formula  symmetry  functional  remark  result
monoclinic Ba2SrPbTe4  P2/m, no. 10  vdW-DF-cx  -  hole eff. mass (directional harmonic avg.) 0.532 m_0
monoclinic RbPCl6  C2/m, no. 12  vdW-DF2  doubtful: it relaxed to a cell whose proportions differ from the given one's by over 8%  hole eff. mass (directional harmonic avg.) 1.323 m_0
monoclinic CaPbCdO2ICl  Cm, no. 8  HSE06  -  hole eff. mass (directional harmonic avg.) 1.058 m_0
trigonal RbK2I3  P-3m1, no. 164  mBEEF  -  hole eff. mass (directional harmonic avg.) 1.355 m_0
LuH2I  R-3m  LDA  -  hole eff. mass (directional harmonic avg.) 0.229 m_0
monoclinic ZnGePAs  Cc, no. 9  GGA-PBEsol  -  hole eff. mass (directional harmonic avg.) 0.132 m_0; G_Hill 45.48 GPa; E_VRH 113.6 GPa; max. Γ phonon freq. (computed cell) 368.9 cm-1; isotropic Poisson ratio (VRH) 0.249; longitudinal sound velocity vl (polycrystalline) 5.310 km s⁻¹
triclinic In2IClBr4  P1, no. 1  rVV10  -  hole eff. mass (directional harmonic avg.) 1.173 m_0; G_Hill 7.32 GPa; E_VRH 18.95 GPa; max. Γ phonon freq. (computed cell) 224.3 cm-1; alloy formation enthalpy from the Cm parent compounds InClBr2 and InIBr2 0.700 meV per atom; isotropic Poisson ratio (VRH) 0.295
trigonal SnSc4Se7  P-3m1, no. 164  LDA  -  hole eff. mass (directional harmonic avg.) 0.596 m_0; G_Hill 21.49 GPa; E_VRH 54.56 GPa; elastic tensor component C11 99.10 GPa; elastic tensor component C12 28.08 GPa
Mg2Hg4Se3S3  P1  WC  -  hole eff. mass (directional harmonic avg.) 0.171 m_0; alloy formation enthalpy from the Imm2 parent compounds MgHg2S3 and MgHg2Se3 -3.596 meV per atom
monoclinic ZnSiO3  C2/m, no. 12  LDA  doubtful  hole eff. mass (directional harmonic avg.) 2.005 m_0
monoclinic Hf2ZrPtS8  C2/m, no. 12  GLLB-SC  -  hole eff. mass (directional harmonic avg.) 0.725 m_0
orthorhombic Lu3ScS3O4  Amm2, no. 38  r²SCAN  -  hole eff. mass (directional harmonic avg.) 0.779 m_0; max. Γ phonon freq. (computed cell) 576.7 cm-1; alloy formation enthalpy from the Amm2 parent compounds Lu4S3O4 and Sc4S3O4 -5.376 meV per atom
tetragonal NaLi2KI4  I-42m, no. 121  GGA-PBEsol  doubtful  hole eff. mass (directional harmonic avg.) 1.699 m_0
Na6In2As3P  Cm  AM05  -  hole eff. mass (directional harmonic avg.) 0.218 m_0
tetragonal BaMg2H6  P4/mmm, no. 123  EV93  doubtful  hole eff. mass (directional harmonic avg.) 0.783 m_0
Al7PSb6  I-4m2  OFR2  -  hole eff. mass (directional harmonic avg.) 0.214 m_0
ScBi2InO6  R3  GGA-PBEsol  -  hole eff. mass (directional harmonic avg.) 3.226 m_0; G_Hill 41.97 GPa; E_VRH 111.3 GPa; elastic tensor component C11 198.5 GPa; elastic tensor component C12 118.9 GPa; elastic tensor component C13 59.67 GPa
Rb2CdO2  Ibam  AM05  doubtful  hole eff. mass (directional harmonic avg.) 2.596 m_0
monoclinic Sr2SnS3  C2/c, no. 15  GGA-PBEsol  doubtful  hole eff. mass (directional harmonic avg.) 0.451 m_0
tetragonal FrNa2AsS4  I-42m, no. 121  r²SCAN  -  hole eff. mass (directional harmonic avg.) 1.427 m_0
monoclinic NaGaGeSe2S2  C2, no. 5  GGA-PBEsol  -  hole eff. mass (directional harmonic avg.) 0.739 m_0; G_Hill 11.12 GPa; E_VRH 28.85 GPa; max. Γ phonon freq. (computed cell) 380.4 cm-1; alloy formation enthalpy from the I-4 parent compounds NaGaGeS4 and NaGaGeSe4 -2.881 meV per atom; isotropic Poisson ratio (VRH) 0.298
Rb2AuH  R-3m  MS1  -  hole eff. mass (directional harmonic avg.) 0.903 m_0
trigonal Pb3Hf2ZrO9  P3m1, no. 156  r²SCAN  -  hole eff. mass (directional harmonic avg.) 0.905 m_0
rhombohedral CsLi2As  R-3m, no. 166  r²SCAN  -  hole eff. mass (directional harmonic avg.) 0.428 m_0